Simulation summary

RuSi in Pm-3m, No. 221, biaxial tension, εxx = εyy, σzz = 0, z ⊥ (110)
functional: r²SCAN
remark: run without spin, though a magnetic state lies lower at the highest stress
mean in-plane true stress (at 0.8% biaxial strain): 3.20 GPa
mean in-plane true stress (at 2% biaxial strain): 7.79 GPa
mean in-plane true stress (at 4% biaxial strain): 14.4 GPa

AlCo in Pm-3m, No. 221, biaxial tension, εxx = εyy, σzz = 0, z ⊥ (111)
functional: PBEsol
mean in-plane true stress (at 12% biaxial strain): 31.4 GPa
mean in-plane true stress (at 14% biaxial strain): 33.3 GPa
mean in-plane true stress (at 16% biaxial strain): 34.5 GPa
mean in-plane true stress (at 18% biaxial strain): 35.2 GPa
mean in-plane true stress (at 20% biaxial strain): 35.4 GPa
mean in-plane true stress (at 22% biaxial strain): 35.2 GPa

GeTe in R3m, No. 160, polar rhombohedral structure, in biaxial tension in (10-10), equal strains in the plane, free along its normal
functional: r²SCAN
remark: past the first instability in r2SCAN
mean in-plane true stress (at 6% biaxial strain): 2.52 GPa
mean in-plane true stress (at 8% biaxial strain): 2.97 GPa
mean in-plane true stress (at 10% biaxial strain): 3.31 GPa
mean in-plane true stress (at 12% biaxial strain): 3.54 GPa
mean in-plane true stress (at 14% biaxial strain): 3.68 GPa
mean in-plane true stress (at 16% biaxial strain): 3.78 GPa

Al2Pt in Fm-3m, No. 225, CaF2-type, (110) biaxial tension, equal in-plane strains, zero out-of-plane normal stress
functional: PBEsol
mean in-plane true stress (at 0.8% biaxial strain): 1.42 GPa
mean in-plane true stress (at 2% biaxial strain): 3.00 GPa
mean in-plane true stress (at 3% biaxial strain): 3.90 GPa

Al3Sc in Pm-3m, No. 221, L1_2 structure, equibiaxial tension in the (111) plane with equal in-plane strains, free along the normal
functional: r²SCAN
remark: past the first instability in r2SCAN
mean in-plane true stress (at 12% biaxial strain): 13.4 GPa
mean in-plane true stress (at 14% biaxial strain): 13.9 GPa
mean in-plane true stress (at 16% biaxial strain): 14.1 GPa
mean in-plane true stress (at 18% biaxial strain): 14.3 GPa
mean in-plane true stress (at 20% biaxial strain): 14.4 GPa
mean in-plane true stress (at 22% biaxial strain): 14.4 GPa

TaAl3 in I4/mmm, D022 structure, in biaxial tension in (100), equal strains in the plane, free along its normal
functional: PBEsol
mean in-plane true stress (at 0.8% biaxial strain): 2.19 GPa
mean in-plane true stress (at 2% biaxial strain): 5.17 GPa
mean in-plane true stress (at 4% biaxial strain): 9.32 GPa
mean in-plane true stress (at 6% biaxial strain): 12.4 GPa
mean in-plane true stress (at 8% biaxial strain): 14.5 GPa

ZrN in Fm-3m, in biaxial tension in (111), equal strains in the plane, free along its normal
functional: PBEsol
remark: past the first instability in r2SCAN
mean in-plane true stress (at 12% biaxial strain): 40.4 GPa
mean in-plane true stress (at 14% biaxial strain): 43.8 GPa
mean in-plane true stress (at 16% biaxial strain): 45.8 GPa
mean in-plane true stress (at 17% biaxial strain): 46.1 GPa
mean in-plane true stress (at 18% biaxial strain): 45.9 GPa
mean in-plane true stress (at 18.5% biaxial strain): 44.8 GPa

NNb in Fm-3m, No. 225, biaxial tension, εxx = εyy, σzz = 0, z ⊥ (110)
functional: RPBE
remark: in r2SCAN the structure is unstable, or nearly so, even before it's strained
mean in-plane true stress (at 24% biaxial strain): 51.4 GPa
mean in-plane true stress (at 26% biaxial strain): 51.9 GPa
mean in-plane true stress (at 28% biaxial strain): 51.7 GPa
mean in-plane true stress (at 30% biaxial strain): 51.3 GPa
mean in-plane true stress (at 32% biaxial strain): 50.7 GPa